Calculated properties

formula; system; theory; remark; result
amorphous SiO2 with 4.1 OH per nm²; "reaction C5H9O2* + H* → tBuCOOH at a full inhibitor layer of pivalic acid (bound by tBuCOOH + OH* → C5H9O2* + H2O; 2.8 per nm²), 1.45 nm² cell"; transition-state theory on ωB97M-V//r2SCAN+rVV10; "r2SCAN+rVV10 missed its lab check on layers' densities and losses; an approximate top, which may be no true saddle; an unconfirmed saddle; one patch of a glass that a learned potential made; the loss may only thin the layer; the saddle covers only part of the step; the slab has a lower form; with estimated vibrations"; "log10 of the site-normalised net rate (s⁻¹) at 150 °C, parallel reactions not considered -5.1; log10 of the site-normalised net rate (s⁻¹) at 250 °C, parallel reactions not considered -0.6; log10 of the site-normalised net rate (s⁻¹) at 350 °C, parallel reactions not considered 2.3; log10 of the site-normalised net rate (s⁻¹) at 450 °C, parallel reactions not considered 4.3"
a-Al2O3 (7.2 OH/nm²); "reaction O-H* + MoO2Cl2 → O-MoO2Cl* + HCl at a full inhibitor layer of bis(dimethylamino)dimethylsilane (bound by SiMe2(NMe2)2 + H* → SiC4H12N* + C2H7N; 1.8 per nm²), less one molecule per cell,, 1.11 nm² cell, gas at 10 Pa"; transition-state theory on optB88-vdW//r2SCAN+rVV10; "not checked against measurements; one patch of a glass that a learned potential made; the slab has a lower form; with estimated vibrations"; "log10 of the site-normalised net rate (s⁻¹) at 250 °C, parallel reactions not considered 4.2; log10 of the site-normalised net rate (s⁻¹) at 400 °C, parallel reactions not considered 4.1; log10 of the site-normalised net rate (s⁻¹) at 550 °C, parallel reactions not considered 3.7"
a-HfO2 (6.7 OH/nm²); "reaction [C4H10O3P]H* + Hf(MeCp)2Me(OMe) → [C4H10O3P]Hf(MeCp)2(OMe)* + CH4 (Hf(MeCp)2Me(OMe) = methoxo(methyl)bis(methylcyclopentadienyl)hafnium) at a full inhibitor layer of butylphosphonic acid (bound by BuPO3H2 + OH* → PC4H10O3* + H2O; 3.3 per nm²), 1.19 nm² cell, gas at 10 Pa"; transition-state theory on optB88-vdW//r2SCAN+rVV10; "not checked against measurements; one patch of a glass that a learned potential made; other bonds change too; with estimated vibrations"; "log10 of the site-normalised net rate (s⁻¹) at 150 °C, parallel reactions not considered -0.6; log10 of the site-normalised net rate (s⁻¹) at 250 °C, parallel reactions not considered -1.0; log10 of the site-normalised net rate (s⁻¹) at 350 °C, parallel reactions not considered -1.2"
clean Ru(0001); "reaction C4H9S* + H2O → BuSH + OH* at a full inhibitor layer of butanethiol (bound by BuSH → C4H9S* + ½ H2; 5.7 per nm²), 1.57 nm² cell, gas at 10 Pa"; transition-state theory on optB88-vdW//r2SCAN+rVV10; "r2SCAN+rVV10 missed its lab check on layers' densities and losses; a higher saddle may lie on the way; the loss may only thin the layer"; "log10 of the site-normalised net rate (s⁻¹) at 150 °C, parallel reactions not considered -18.1; log10 of the site-normalised net rate (s⁻¹) at 250 °C, parallel reactions not considered -13.3; log10 of the site-normalised net rate (s⁻¹) at 350 °C, parallel reactions not considered -10.1; log10 of the site-normalised net rate (s⁻¹) at 450 °C, parallel reactions not considered -7.7"
clean TiN(100) surface; "reaction WCl5 → WCl4* + Cl* at a full inhibitor layer of acetylacetone (enol) (bound by Hacac → C5H7O2* + ½ H2; 3.4 per nm²), less one molecule per cell,, 1.78 nm² cell, gas at 10 Pa"; transition-state theory on r2SCAN+rVV10; "not checked against measurements; from a constrained structure, not a true saddle; with estimated vibrations"; "log10 of the site-normalised net rate (s⁻¹) at 250 °C, parallel reactions not considered 4.1; log10 of the site-normalised net rate (s⁻¹) at 400 °C, parallel reactions not considered 4.0; log10 of the site-normalised net rate (s⁻¹) at 550 °C, parallel reactions not considered 4.0"
bare W(110); "reaction MoOCl4 → MoOCl3* + Cl* at a full inhibitor layer of butanal (bound by butanal → C4H7O* + ½ H2; 4.0 per nm²), 1.48 nm² cell, gas at 10 Pa"; transition-state theory on rev-vdW-DF2//r2SCAN+rVV10; "not checked against measurements; a product has no bond to the surface, and might desorb; from a constrained structure, not a true saddle; the adsorbed precursor is ionized, so this holds only at about one per cell; the inhibitors move aside, over an unknown barrier; the product can fall back, so it assumes a further step that takes 1 s; the top may be a constrained point on the way into the layer; with estimated vibrations"; "log10 of the site-normalised net rate (s⁻¹) at 250 °C, parallel reactions not considered -1.8; log10 of the site-normalised net rate (s⁻¹) at 400 °C, parallel reactions not considered -4.6; log10 of the site-normalised net rate (s⁻¹) at 550 °C, parallel reactions not considered -6.3"
hydroxylated monoclinic ZrO2 (-111) surface with a bridging OH density of 4.5 nm⁻²; reaction O-H* + Ru(chd)(CO)3 → O-Ru(CO)3(chd·H)* (Ru(chd)(CO)3 = tricarbonyl(1,3-cyclohexadiene)ruthenium), 1.33 nm² cell, gas at 10 Pa; transition-state theory on ωB97M-V//r2SCAN+rVV10; "r2SCAN+rVV10 missed its lab check on sticking probabilities; a lower path may exist; the product can fall back, so it assumes a further step that takes 1 s; with estimated vibrations"; "log10 of the site-normalised net rate (s⁻¹) at 150 °C, parallel reactions not considered -19.0; log10 of the site-normalised net rate (s⁻¹) at 250 °C, parallel reactions not considered -16.0; log10 of the site-normalised net rate (s⁻¹) at 350 °C, parallel reactions not considered -14.7; log10 of the site-normalised net rate (s⁻¹) at 450 °C, parallel reactions not considered -14.9"
(0001) face of beta-Si3N4 carrying 6.0 silicon-hydrogen bonds and 6.0 NH groups per square nanometre; reaction N-H* + RuO4 → N-RuO3(OH)*, 1.50 nm² cell, gas at 10 Pa; transition-state theory on rev-vdW-DF2//r2SCAN+rVV10; "this method missed its lab check on sticking probabilities; an electron probably moves on adsorption; the product can fall back, so it assumes a further step that takes 1 s; with estimated vibrations"; "log10 of the site-normalised net rate (s⁻¹) at 150 °C, parallel reactions not considered -24.2; log10 of the site-normalised net rate (s⁻¹) at 250 °C, parallel reactions not considered -21.8; log10 of the site-normalised net rate (s⁻¹) at 350 °C, parallel reactions not considered -20.2; log10 of the site-normalised net rate (s⁻¹) at 450 °C, parallel reactions not considered -19.0"